Computed values

Task: estimate the r²SCAN+rVV10 result for C10H20I2N2O2Si2 [#14].
Answer: calculated VBM–CBM gap 3.58 eV

Q: What does hybrid DFT (HSE06) give for Ni3Pt2 [#166]?
A: The calculated VBM–CBM gap is 0.00 eV.

Q: What does hybrid DFT (HSE06) give for CsP4H7 [#1]?
A: The calculated VBM–CBM gap is 2.80 eV.

Q: What does hybrid DFT (HSE06) give for ordered Cs0.4Li0.6Br [#12]?
A: The calculated VBM–CBM gap is 5.70 eV.

Task: estimate the hybrid DFT (HSE06) result for SrSnTeO6 [#163].
Answer: calculated VBM–CBM gap 4.62 eV

Task: estimate the DFT (r2SCAN) result for LaMgGa6 [#25].
Answer: calculated VBM–CBM gap 0.00 eV

Task: estimate the hybrid DFT (HSE06) result for KLi6RhO6 [#166].
Answer: calculated VBM–CBM gap 1.31 eV

Task: estimate the hybrid DFT (HSE06) result for Sr2Cu4AgSb3 [P-4m2].
Answer: calculated VBM–CBM gap 0.00 eV

When Cu2O (Pn-3m) is measured, the band gap is 2.17 eV (0 K, direct).
Q: What does DFT (r2SCAN) give for Cu2O [#227]?
A: The calculated VBM–CBM gap is 1.28 eV.

Q: What does r²SCAN+U give for CaAg2NiF6 [#59]?
A: The calculated VBM–CBM gap is 2.51 eV.

Task: estimate the r²SCAN+U result for Ca3Ti2Si3O12 [Ia-3d].
Answer: calculated VBM–CBM gap 1.99 eV

Q: What does hybrid DFT (HSE06) give for HgCr(SeO4)2 [#12]?
A: The calculated VBM–CBM gap is 1.16 eV.

Task: estimate the hybrid DFT (HSE06) result for Mg4RhBi [#15].
Answer: calculated VBM–CBM gap 0.00 eV

Q: What does hybrid DFT (HSE06) give for Ba2SnTeS5 [#36]?
A: The calculated VBM–CBM gap is 0.00 eV.

Task: estimate the hybrid DFT (HSE06) result for VSbF5 [#15].
Answer: calculated VBM–CBM gap 2.19 eV

Q: What does hybrid DFT (HSE06) give for Ba2WO3F4 [#9]?
A: The calculated VBM–CBM gap is 5.32 eV.

Q: What does hybrid DFT (HSE06) give for C17H16HgO2S2 [#4]?
A: The calculated VBM–CBM gap is 2.96 eV.

Q: What does hybrid DFT (HSE06) give for CaLaAuSn [F-43m]?
A: The calculated VBM–CBM gap is 0.00 eV.

Q: What does hybrid DFT (HSE06) give for C34H20CaO8 [P-1]?
A: The calculated VBM–CBM gap is 3.35 eV.

Task: estimate the hybrid DFT (HSE06) result for Ce4ON3 [Cmmm].
Answer: calculated VBM–CBM gap 0.00 eV

Q: What does DFT (r2SCAN) give for BaLa8Co4 [I4/m]?
A: The calculated VBM–CBM gap is 0.00 eV.

Task: estimate the hybrid DFT (HSE06) result for Pd6GeSi2 [#189].
Answer: calculated VBM–CBM gap 0.00 eV

Q: What does hybrid DFT (HSE06) give for RbLi2Sb [#59]?
A: The calculated VBM–CBM gap is 1.41 eV.

Task: estimate the DFT (r2SCAN) result for Ni12Ga3As [#123].
Answer: calculated VBM–CBM gap 0.00 eV

Q: What does DFT (r2SCAN) give for La2Pd4InGe3 [#115]?
A: The calculated VBM–CBM gap is 0.00 eV.

Q: What does hybrid DFT (HSE06) give for MgPtF6 [#148]?
A: The calculated VBM–CBM gap is 4.73 eV.

Q: What does hybrid DFT (HSE06) give for Ba2TeS [R-3m]?
A: The calculated VBM–CBM gap is 2.33 eV.

Task: estimate the hybrid DFT (HSE06) result for Pb4SnF10 [#166].
Answer: calculated VBM–CBM gap 4.52 eV

Q: What does hybrid DFT (HSE06) give for RbCuO2 [#63]?
A: The calculated VBM–CBM gap is 3.02 eV.

Q: What does DFT (r2SCAN) give for Sr3In2Ga4 [#12]?
A: The calculated VBM–CBM gap is 0.00 eV.

Q: What does hybrid DFT (HSE06) give for BaTi6O12 [#12]?
A: The calculated VBM–CBM gap is 1.18 eV.

Q: What does hybrid DFT (HSE06) give for Cd2Sn2AsP3 [#5]?
A: The calculated VBM–CBM gap is 0.97 eV.